First-principles data

In at the Σ13 (431)[-111] symmetric tilt grain boundary in bcc Mo, one solute atom per 1.01 nm² by r2SCAN (remark: this method missed its lab check) → segregation energy from a substitutional site in bulk Mo (negative if bound) (most stable site) -0.79 eV